Computed values

crystal, system, functional, remark, result
reaction of adsorbed N₂H₄ with adsorbed Cl to give adsorbed NH₂NH and adsorbed HCl on Ru(0001) pre-covered with 6.9 Cl atoms per nm², simulation cell of 1.02 nm² in the surface plane, harmonic transition-state theory on RPBE//rev-vdW-DF2, "the barrier may be too high, as the path starts above the reactants' lowest state", "log10 of the site-normalized forward rate constant in s⁻¹ at unit coverages, 200 °C 6.1; log10 of the site-normalized forward rate constant in s⁻¹ at unit coverages, 300 °C 7.7; log10 of the site-normalized forward rate constant in s⁻¹ at unit coverages, 400 °C 8.9"
BH₂OH* → BH₂* + OH* on Mo(111), -, harmonic transition-state theory on optB88-vdW//rev-vdW-DF2, the same calculation in rev-vdW-DF2 missed its lab check on barriers, "log10 k_fwd (s⁻¹) at 200 °C 9.9; log10 k_fwd (s⁻¹) at 300 °C 10.5; log10 k_fwd (s⁻¹) at 400 °C 10.9; 300 °C reverse rate constant per site at unit coverages, log10(k/s⁻¹) 5.8; common logarithm of the reaction probability per molecule striking the surface from the gas at 300 °C 0.0"
the reaction COH* → OH* + C* on Al/Ir-terminated IrAl(110), -, harmonic transition-state theory on r2SCAN+rVV10//rev-vdW-DF2, the same calculation in rev-vdW-DF2 missed its lab check on barriers, "log10 k_fwd (s⁻¹) at 200 °C 1.4; log10 k_fwd (s⁻¹) at 300 °C 3.4; log10 k_fwd (s⁻¹) at 400 °C 4.8; 300 °C reverse rate constant per site at unit coverages, log10(k/s⁻¹) 6.4"
"H–I bond cleavage in adsorbed HI, leaving H* and I*, on NiSi(111) with mixed Ni/Si termination", -, harmonic transition-state theory on optB88-vdW//rev-vdW-DF2, the same calculation in rev-vdW-DF2 missed its lab check on barriers; the saddle is mainly another motion than the bond's breaking, "log10 k_fwd (s⁻¹) at 200 °C 12.1; log10 k_fwd (s⁻¹) at 300 °C 12.2; log10 k_fwd (s⁻¹) at 400 °C 12.3; 300 °C reverse rate constant per site at unit coverages, log10(k/s⁻¹) -3.4; common logarithm of the reaction probability per molecule striking the surface from the gas at 300 °C 0.0"
the reaction Me-amd* + O* → CH3NC(CH3)NCH2* + OH* on Ni(111), "Me-amd: N,N'-dimethylacetamidinate", harmonic transition-state theory on r2SCAN+rVV10//rev-vdW-DF2, the same calculation in rev-vdW-DF2 missed its lab check on barriers, "log10 of the site-normalized forward rate constant in s⁻¹ at unit coverages, 200 °C 0.8; log10 of the site-normalized forward rate constant in s⁻¹ at unit coverages, 300 °C 2.8; log10 of the site-normalized forward rate constant in s⁻¹ at unit coverages, 400 °C 4.1; 300 °C reverse rate constant per site at unit coverages, log10(k/s⁻¹) 1.5"
surface decomposition of AlBrI* to AlBr* + I* on the Al termination of Al₃Ti(110), -, harmonic transition-state theory on r2SCAN+rVV10//rev-vdW-DF2, the same calculation in rev-vdW-DF2 missed its lab check on barriers, "log10 k_fwd (s⁻¹) at 200 °C 10.0; log10 k_fwd (s⁻¹) at 300 °C 10.4; log10 k_fwd (s⁻¹) at 400 °C 10.7; 300 °C reverse rate constant per site at unit coverages, log10(k/s⁻¹) 12.5"
the reaction NHN* → N2* + H* on Hf/N-terminated HfN(100), -, harmonic transition-state theory on r2SCAN+rVV10//rev-vdW-DF2, the same calculation in rev-vdW-DF2 missed its lab check on barriers; the program warned about an electronic state, "log10 k_fwd (s⁻¹) at 200 °C 5.1; log10 k_fwd (s⁻¹) at 300 °C 6.5; log10 k_fwd (s⁻¹) at 400 °C 7.5; 300 °C reverse rate constant per site at unit coverages, log10(k/s⁻¹) 1.9"
the reaction CNH2* → NH2* + C* on Si-terminated NbSi2(10-12), -, harmonic transition-state theory on r2SCAN+rVV10//rev-vdW-DF2, the same calculation in rev-vdW-DF2 missed its lab check on barriers; the surface itself rearranges, log10 k_fwd (s⁻¹) at 200 °C 1.2; log10 k_fwd (s⁻¹) at 300 °C 3.3; log10 k_fwd (s⁻¹) at 400 °C 4.8
carbon-depositing step CNH* → NH* + C* on mixed aluminum/rhodium-terminated RhAl(110), -, harmonic transition-state theory on RPBE//rev-vdW-DF2, -, "log10 k_fwd (s⁻¹) at 200 °C -12.8; log10 k_fwd (s⁻¹) at 300 °C -8.7; log10 k_fwd (s⁻¹) at 400 °C -5.8; 300 °C reverse rate constant per site at unit coverages, log10(k/s⁻¹) 4.3"
elementary step N₂H₄* → 2NH₂* on the Ir(111) surface, -, harmonic transition-state theory on rev-vdW-DF2, this method missed its lab check on barriers, "log10 k_fwd (s⁻¹) at 200 °C 11.1; log10 k_fwd (s⁻¹) at 300 °C 11.4; log10 k_fwd (s⁻¹) at 400 °C 11.6; 300 °C reverse rate constant per site at unit coverages, log10(k/s⁻¹) 1.1; common logarithm of the reaction probability per molecule striking the surface from the gas at 300 °C 0.0"
reaction MoF* + H* → Mo* + HF* on Mo/N-terminated β-Mo2N(001), -, harmonic transition-state theory on optB88-vdW//rev-vdW-DF2, "the same calculation in rev-vdW-DF2 missed its lab check on barriers; the saddle is only one stage's, and another may be higher; DFT didn't follow the whole path", "log10 of the site-normalized forward rate constant in s⁻¹ at unit coverages, 200 °C -12.1; log10 of the site-normalized forward rate constant in s⁻¹ at unit coverages, 300 °C -7.6; log10 of the site-normalized forward rate constant in s⁻¹ at unit coverages, 400 °C -4.5; 300 °C reverse rate constant per site at unit coverages, log10(k/s⁻¹) 11.2"
the reaction CHC(C)O* → CCO* + CH* on Rh(211) precovered with 16.9 O per nm², 1.07 nm² cell, harmonic transition-state theory on r2SCAN+rVV10//rev-vdW-DF2, "the same calculation in rev-vdW-DF2 missed its lab check on clean surfaces' barriers; the surface itself rearranges; the layer rearranges into a higher form than its reference, and a lower one may exist; an adsorbed state may be short-lived; the layer has a lower arrangement that the search missed; the energy of spin polarization is rev-vdW-DF2's; may include a further rebuilding of the surface; the layer is metastable; the slab's lower magnetic state isn't used", log10 k_fwd (s⁻¹) at 200 °C 5.2; log10 k_fwd (s⁻¹) at 300 °C 6.7; log10 k_fwd (s⁻¹) at 400 °C 7.8
the reaction BBB* → B2* + B* on Al-terminated γ-TiAl(110), -, harmonic transition-state theory on rev-vdW-DF2, this method missed its lab check on barriers; the saddle has no imaginary mode on a rigid slab; the surface itself rearranges, "log10 k_fwd (s⁻¹) at 200 °C 0.0; log10 k_fwd (s⁻¹) at 300 °C 2.3; log10 k_fwd (s⁻¹) at 400 °C 3.9; 300 °C reverse rate constant per site at unit coverages, log10(k/s⁻¹) 9.1"
reaction Al(C2H5)2(Cp)* → Al(C2H5)(Cp)* + C2H5* on Al/Sc-terminated Al3Sc(111), -, harmonic transition-state theory on optB88-vdW//rev-vdW-DF2, the same calculation in rev-vdW-DF2 missed its lab check on barriers, "log10 k_fwd (s⁻¹) at 200 °C 9.1; log10 k_fwd (s⁻¹) at 300 °C 9.8; log10 k_fwd (s⁻¹) at 400 °C 10.3; 300 °C reverse rate constant per site at unit coverages, log10(k/s⁻¹) 7.9; common logarithm of the reaction probability per molecule striking the surface from the gas at 300 °C 0.0"
the reaction HCOOH* + O* → HCOO* + OH* on W(110), -, harmonic transition-state theory on rev-vdW-DF2, this method missed its lab check on barriers, "log10 of the site-normalized forward rate constant in s⁻¹ at unit coverages, 200 °C 9.6; log10 of the site-normalized forward rate constant in s⁻¹ at unit coverages, 300 °C 10.2; log10 of the site-normalized forward rate constant in s⁻¹ at unit coverages, 400 °C 10.6; 300 °C reverse rate constant per site at unit coverages, log10(k/s⁻¹) 11.6"
the reaction Zn(C2H5)(hfac)* → Zn(hfac)* + C2H5* on Cu(111), hfac: hexafluoroacetylacetonate, harmonic transition-state theory on RPBE//rev-vdW-DF2, "the reactant is unbound in this method, so this means little", log10 k_fwd (s⁻¹) at 200 °C 12.3; log10 k_fwd (s⁻¹) at 300 °C 12.2; log10 k_fwd (s⁻¹) at 400 °C 12.2
the reaction Ru(CH3NC(CH3)NCH2)* → Ru* + CH3NC(CH3)NCH2* on Ru/Si-terminated CsCl-type RuSi(110), -, harmonic transition-state theory on optB88-vdW//rev-vdW-DF2, the same calculation in rev-vdW-DF2 missed its lab check on barriers; the saddle is mainly another motion than the bond's breaking, "log10 k_fwd (s⁻¹) at 200 °C -0.5; log10 k_fwd (s⁻¹) at 300 °C 2.1; log10 k_fwd (s⁻¹) at 400 °C 3.9; 300 °C reverse rate constant per site at unit coverages, log10(k/s⁻¹) 5.9"
dissociation of adsorbed C₂H₄ into CH₂CH* and H* on Si-terminated C54 TiSi₂(111), -, harmonic transition-state theory on r2SCAN+rVV10//rev-vdW-DF2, the same calculation in rev-vdW-DF2 missed its lab check on barriers, "log10 k_fwd (s⁻¹) at 200 °C 5.9; log10 k_fwd (s⁻¹) at 300 °C 7.2; log10 k_fwd (s⁻¹) at 400 °C 8.0; 300 °C reverse rate constant per site at unit coverages, log10(k/s⁻¹) 6.5; common logarithm of the reaction probability per molecule striking the surface from the gas at 300 °C -1.5"
reaction AlH3(N(CH3)3)* → AlH2(N(CH3)3)* + H* on Al-terminated θ-CuAl2(001), -, harmonic transition-state theory on optB88-vdW//rev-vdW-DF2, the same calculation in rev-vdW-DF2 missed its lab check on barriers, "log10 k_fwd (s⁻¹) at 200 °C 6.5; log10 k_fwd (s⁻¹) at 300 °C 7.8; log10 k_fwd (s⁻¹) at 400 °C 8.6; 300 °C reverse rate constant per site at unit coverages, log10(k/s⁻¹) 9.5; common logarithm of the reaction probability per molecule striking the surface from the gas at 300 °C 0.0"
BHCl₂* dissociation to BCl₂* + H* at the (0001) surface of cobalt, -, harmonic transition-state theory on r2SCAN+rVV10//rev-vdW-DF2, the same calculation in rev-vdW-DF2 missed its lab check on barriers, "log10 k_fwd (s⁻¹) at 200 °C 11.0; log10 k_fwd (s⁻¹) at 300 °C 11.5; log10 k_fwd (s⁻¹) at 400 °C 11.8; 300 °C reverse rate constant per site at unit coverages, log10(k/s⁻¹) 12.7; common logarithm of the reaction probability per molecule striking the surface from the gas at 300 °C 0.0"
"MoSi₂(101̄1) surface reaction MoO₂Br* → MoOBr* + O* (hexagonal crystal structure, Si-terminated slab)", -, harmonic transition-state theory on optB88-vdW//rev-vdW-DF2, "the same calculation in rev-vdW-DF2 missed its lab check on barriers; no saddle, as the path falls straight to the products", "log10 k_fwd (s⁻¹) at 200 °C 3.7; log10 k_fwd (s⁻¹) at 300 °C 5.2; log10 k_fwd (s⁻¹) at 400 °C 6.3; 300 °C reverse rate constant per site at unit coverages, log10(k/s⁻¹) 4.8"
SiI loss from the ring (cyclo[CH(SiI)CHCHCHCH]* → (Cp)* + SiI*) on the Si-terminated (011) face of IrSi with axes b < a < c, -, harmonic transition-state theory on rev-vdW-DF2, "this method missed its lab check on barriers; no saddle, as the path falls straight to the products; further bonds break past the saddle", log10 k_fwd (s⁻¹) at 200 °C 9.4; log10 k_fwd (s⁻¹) at 300 °C 10.1; log10 k_fwd (s⁻¹) at 400 °C 10.6
the reaction Mo((CH3)3CN)* → Mo* + (CH3)3CN* on Si-terminated Mo5Si3(110), -, harmonic transition-state theory on optB88-vdW//rev-vdW-DF2, the same calculation in rev-vdW-DF2 missed its lab check on barriers; the saddle has no imaginary mode on a rigid slab, "log10 k_fwd (s⁻¹) at 200 °C -2.5; log10 k_fwd (s⁻¹) at 300 °C 0.2; log10 k_fwd (s⁻¹) at 400 °C 2.0; 300 °C reverse rate constant per site at unit coverages, log10(k/s⁻¹) 4.1"
hydrogen transfer from adsorbed CH₂CHCHC to the Si-terminated TiSi(210) surface (b < c < a setting) to form adsorbed CHCHCHC, -, harmonic transition-state theory on r2SCAN+rVV10//rev-vdW-DF2, the same calculation in rev-vdW-DF2 missed its lab check on barriers, "log10 k_fwd (s⁻¹) at 200 °C 6.1; log10 k_fwd (s⁻¹) at 300 °C 7.2; log10 k_fwd (s⁻¹) at 400 °C 8.1; 300 °C reverse rate constant per site at unit coverages, log10(k/s⁻¹) 3.1"